Simulation summary

ordered In0.5Al0.5P0.5Sb0.5 (No. 25), P = 0.5 GPa by r2SCAN (remark: without LO-TO splitting) -> highest zone-center phonon 370 cm⁻¹
HgAl4As4Se (No. 160) by r2SCAN (remark: without LO-TO splitting) -> highest zone-center phonon 395 cm⁻¹
BeZn3SeTe3 (No. 38) by PBEsol (remark: without LO-TO splitting) -> highest zone-center phonon 469 cm⁻¹
ordered Sb0.5As0.5Bi3 (No. 160) by PBEsol (remark: without LO-TO splitting) -> highest zone-center phonon 147 cm⁻¹
Ta2TiWC3 (No. 160) by PET-OMat-S (machine-learned potential) (remark: without LO-TO splitting) -> highest zone-center phonon 676 cm⁻¹
MgYZn4 (No. 71) by r2SCAN (remark: without LO-TO splitting) -> highest zone-center phonon 230 cm⁻¹
RbGeH2 (No. 5) by HSE06 (remark: without LO-TO splitting) -> highest zone-center phonon 1776 cm⁻¹
Rb2NaInI4 (No. 10), (100) plane strained biaxially by +1.5% by r2SCAN (remark: without LO-TO splitting) -> highest zone-center phonon 109 cm⁻¹